Simulation summary

According to LDA, neutral antisite tin on the germanium sublattice (site 1 of 12) in SnGe12Si [R3m, rhombohedral] (vs. pure elements, 42 atoms/cell) (remark: doubtful: it includes the strain energy of another functional's geometry) has an energy of formation of 0.36 eV.
According to r2SCAN, a neutral lanthanum vacancy (next to 2 Au and 5 Pt) in La4Pt3Au [Pmm2, orthorhombic] (vs. pure elements, 32 atoms/cell) (remark: doubtful) has an energy of formation of 3.20 eV.
According to HSE06, neutral antisite aluminum on the yttrium sublattice in YSc2AlN4 [R-3m, rhombohedral] (vs. pure elements, 32 atoms/cell) (remark: doubtful: it includes the strain energy of another functional's geometry) has an energy of formation of 1.90 eV.
According to r2SCAN+D3(BJ)-ATM, a neutral gallium interstitial in Ga4NP2As [P3m1, trigonal] (vs. pure elements, 32 atoms/cell) (remark: doubtful: a reported test of magnetic order or of stability may not show what is said of it) has an energy of formation of 1.01 eV.